DFT results

According to r2SCAN meta-GGA, N substituting for O (next to 1 Mg, 2 Sn and 1 Zn) in MgZn3Sn2O8 (C2/m) (1 in 16) has a total spin moment per cell of 1 μ_B and a largest local spin magnetic moment μ_spin of 0.673 μ_B. According to r2SCAN meta-GGA, a Cu-for-Zn substitution (site 2 of 2) in MgZn7O8 (I-4m2) (1/14 substitution) has a total spin moment per cell of 0.999 μ_B, a largest local spin magnetic moment μ_spin of 0.655 μ_B and a median of the energy distribution of optical transitions of 6.618 eV. According to mBEEF, a neutral Cl interstitial in Na2ScTlCl6 (R3) (40-atom supercell) has a total spin moment per cell of 1.002 μ_B and a largest local spin magnetic moment μ_spin of 0.338 μ_B. At the r²SCAN+D3(BJ) level, a Ga-for-Sn substitution in Rb2SnAs2 (Ibam) (with 10% gallium) (remark: doubtful: the moment doesn't fit the electron count, so bands are partly filled on this k-mesh) shows a total spin moment per cell of 0.864 μ_B and a largest local spin magnetic moment μ_spin of 0.095 μ_B. According to DFT (PBEsol), a Ru-for-Cd substitution in chalcopyrite CdSiAs2 (I-42d) (1/10 substitution) (remark: doubtful: the moment doesn't fit the electron count, so bands are partly filled on this k-mesh) has a total spin moment per cell of 1.702 μ_B and a largest local spin magnetic moment μ_spin of 0.703 μ_B. At the rVV10 level, a Si-for-Bi substitution (site 2 of 3) in Bi3InSe6 (Cm) (1/9 substitution) shows a total spin moment per cell of 1 μ_B and a largest local spin magnetic moment μ_spin of 0.229 μ_B. At the DFT (PBEsol) level, a neutral vacancy on the In sublattice (next to 2 N) in In3NPAs (Cm) (36-atom supercell) (remark: doubtful) shows a total spin moment per cell of 0.389 μ_B and a largest local spin magnetic moment μ_spin of 0.095 μ_B. According to DFT (PBEsol), a Ga-for-Mg substitution in bridgmanite (MgSiO3) (Pnma) (1/8 substitution) has a total spin moment per cell of 1 μ_B and a largest local spin magnetic moment μ_spin of 0.294 μ_B. According to r2SCAN meta-GGA, a neutral Cu-on-Si antisite in Cu2MnSiS4 (I-42m) (32-atom supercell) has a total spin moment per cell of 17 μ_B and a largest local spin magnetic moment μ_spin of 4.291 μ_B. According to r²SCAN+rVV10, a Fe-for-Ga substitution (site 3 of 3) in Ga3Al4N7 (Cm) (1/6 substitution) has a total spin moment per cell of 5 μ_B and a largest local spin magnetic moment μ_spin of 3.711 μ_B. At the PBEsol+SOC level, a Mo-for-Pt substitution in cooperite (PtS) (with 12.5% molybdenum) (remark: doubtful: the moment doesn't fit the electron count, so bands are partly filled on this k-mesh) shows a total spin moment per cell of 3.524 μ_B, a largest local spin magnetic moment μ_spin of 2.531 μ_B and a magnitude of the largest atomic orbital magnetic moment of 0.056 μ_B. According to PBEsol+D3(BJ), a Si-for-As substitution in Cd2Ge2P3As (C2) (1/4 substitution) (remark: doubtful: the moment doesn't fit the electron count, so bands are partly filled on this k-mesh) has a total spin moment per cell of 0.886 μ_B and a largest local spin magnetic moment μ_spin of 0.338 μ_B. At the r2SCAN meta-GGA level, a Hg-for-Ag substitution (8-fold site) in Ag2CuAsO4 (P1) (1/10 substitution) shows a total spin moment per cell of 1 μ_B and a largest local spin magnetic moment μ_spin of 0.387 μ_B. According to r2SCAN meta-GGA, a neutral H vacancy (site 2 of 3) in CoC6N6H8O2 (C2/m) (46-atom cell) has a total spin moment per cell of 7 μ_B and a largest local spin magnetic moment μ_spin of 2.874 μ_B. At the DFT-LDA level, a Co-for-Sb substitution (site 1 of 3) in SbTe (P-3m1) (1/18 substitution) (remark: doubtful) shows a total spin moment per cell of 0.201 μ_B and a largest local spin magnetic moment μ_spin of 0.121 μ_B. At the BLYP level, Ge substituting for Al (next to 3 P and 1 Sb) in Al5PAsSb3 (R3m) (1 in 20) (remark: doubtful: the moment doesn't fit the electron count, so bands are partly filled on this k-mesh) shows a total spin moment per cell of 0.557 μ_B and a largest local spin magnetic moment μ_spin of 0.082 μ_B. According to DFT (PBEsol), a neutral H vacancy (1-fold site) in Sr2H3B5O11 (C2) (42-atom cell) (remark: doubtful: the cell isn't fully relaxed) has a total spin moment per cell of 1 μ_B and a largest local spin magnetic moment μ_spin of 0.321 μ_B. According to DFT-LDA, an In-for-Si substitution in CaAlSiO4F (C2/c) (1/4 substitution) has a total spin moment per cell of 1 μ_B and a largest local spin magnetic moment μ_spin of 0.381 μ_B. At the DFT (PBEsol) level, a neutral Ag interstitial in TiAgF6 (P-1) (32-atom supercell) shows a total spin moment per cell of 3 μ_B and a largest local spin magnetic moment μ_spin of 0.512 μ_B. According to r²SCAN+D3(BJ)-ATM, a neutral vacancy on the Cd sublattice (site 2 of 8) in Cd2SSe (R3m) (48-atom supercell) (remark: doubtful) has a total spin moment per cell of 0.230 μ_B and a largest local spin magnetic moment μ_spin of 0.078 μ_B. According to r²SCAN+rVV10, a neutral vacancy on the F sublattice (next to 1 Ni) in a sheet of NiBi2F8 (33-atom supercell) has a total spin moment per cell of 5 μ_B and a largest local spin magnetic moment μ_spin of 1.748 μ_B. According to PBEsol+D3(BJ), a neutral Sb vacancy in Bi2Sb2SeTe5 (C2/m) (40-atom cell) (remark: doubtful) has a total spin moment per cell of 0.239 μ_B and a largest local spin magnetic moment μ_spin of 0.029 μ_B. At the DFT (PBEsol) level, a neutral vacancy on the Ta sublattice (site 1 of 2) in LaAlTa2O8 (Cm) (24-atom supercell) (remark: doubtful) shows a total spin moment per cell of 1 μ_B. According to r2SCAN meta-GGA, a neutral vacancy on the Rb sublattice (6-fold site) in Rb4CaBr6 (R-3c) (44-atom supercell) has a total spin moment per cell of 0.998 μ_B and a largest local spin magnetic moment μ_spin of 0.073 μ_B.